Simulation summary

Q: What does PBE+rVV10L give for Ta2Ti2P3N (No. 139) (remark: doubtful: it includes the strain energy of another functional's geometry)?
A: The excess enthalpy over a mechanical mixture of P4/mmm TaTiN2 and P4/mmm TaTiP2 is 185.6 meV per atom.